First-principles data

Crystal; Case; Theory; Remark; N 1s binding energy shift with respect to N bonded to 2 C and Ta in gaseous pentakis(dimethylamido)tantalum, average of 5 such atoms [eV]
clean (-111) face of HfO₂ in the monoclinic phase; "N atom (bonded to 2 C and Ta; one of 3 alike) of intact adsorbed Ta(NMe2)5, θ = 0.76 nm⁻²"; PBEsol ΔSCF on r²SCAN+rVV10 geometries; "not checked against measurements; partly dissociated, with a bond stretched by over 18%"; 0.38